Q: What does r2SCAN ΔSCF on r2SCAN+rVV10 geometries give for a surface Si atom (bonded to 4 Ni and Si, and to O of the adsorbate; level with the adsorbate-free surface's top heavy atom) beside reacted WOCl4 (split into Cl3OW (on Ni and Si) and Cl (on Si)) on bare NiSi (010) substrate (Pnma axes, b < a, c) (areal coverage of 0.89 per square nanometer) (remark: its lab check passed, but had no case like this; the thin slab distorts; the surface is metastable, as it has a lower form; other products may be lower)?
A: The binding energy Eb of the silicon 2p3/2 level with respect to the Fermi energy after calibration to one experimental line is 99.87 eV, the Si 2p3/2 relative binding energy (substrate line set to zero) is 0.31 eV, the initial-state Si 2p3/2 chemical shift referenced to the substrate signal is 0.11 eV and the Si 2p3/2 final-state shift vs. the substrate line is 0.20 eV.

Q: What does HSE06 ΔSCF on r2SCAN+rVV10 geometries give for an F atom (bonded to B; accepting 2 H bonds from N; one of 3 alike) of intact adsorbed BF3 on AlN(0001), with NH2 on three in four of the top Al atoms and NH3 on the rest (coverage 1.00 per nm²) (remark: its lab check passed, but had no case like this; the slab has an unscreened polarization field; the slab's own field lowers the top's lines by roughly 0.55 eV against the substrate's)?
A: The BE(F 1s) relative to E_vac of the surface prior to adsorption (single-line experimental calibration) is 689.76 eV.

Task: estimate the rev-vdW-DF2 result for the surface reaction AlH(CH3)Cl_ads → AlHCl_ads + CH3_ads on RuAl(100), Al termination (remark: this method puts whole depositions too far uphill).
Answer: reaction energy relative to isolated adsorbed species, without coadsorbate interactions 0.54 eV

Task: estimate the rev-vdW-DF2 result for CF2C(O)CHC(CF)O adsorbed on the Cu (111) facet.
Answer: net QTAIM charge on the adsorbate -1.30 e, adsorption-induced work function shift Δφ for a surface area of 1.41 nm² per adsorbate 0.87 eV and highest harmonic vibrational frequency of the adsorbate 3039 cm^-1

Task: estimate the HISS result for interstitial H in amorphous In-Ga oxide (In:Ga = 1:5) (mean over sites) (remark: a learned potential made the glass; not checked against measurements; some of its traps are shallow in r2SCAN, and may ionise in a larger cell).
Answer: relative energy of OH beside two trapped electrons with respect to the hydride (q = -1) -0.16 eV

Q: What does PBE0-D3(BJ)//ωB97X-D3(BJ) give for the gas-phase dissociative ionization e⁻ + InMe2(OAc) → InMe(OAc)⁺ + CH3 + 2 e⁻ (remark: not checked against measurements)?
A: The thermochemical threshold Eth(0 K) is 9.16 eV.

Task: estimate the detailed balance with unit sticking on r2SCAN+rVV10//rev-vdW-DF2 result for Ru(Me-amd)2(CO)2 adsorbed on Ru(10-11) (Me-amd: N,N'-dimethylacetamidinate) (remark: the same calculation in rev-vdW-DF2 missed its lab check on binding energies; some starts fell apart, so it may be short-lived).
Answer: base-10 logarithm of the desorption rate constant in s⁻¹ at 200 °C -40.8, base-10 logarithm of the desorption rate constant in s⁻¹ at 300 °C -29.3 and base-10 logarithm of the desorption rate constant in s⁻¹ at 400 °C -21.2

Q: What does rev-vdW-DF2//r2SCAN+rVV10 give for atomic H adsorbed on fluorinated bixbyite Y2O3(111), with 9.3 F per nm² (surface concentration 0.52E14 cm-2) (remark: not checked against measurements; a self-trapped state could be lower; the gap nearly closes, so it's sensitive to the cell and method; one of several forms of this termination)?
A: The adsorption energy, defined as E(adsorbate/surface) − E(surface) − E(free adsorbate) is -1.08 eV and the adsorption energy relative to ½ H2 is 1.35 eV.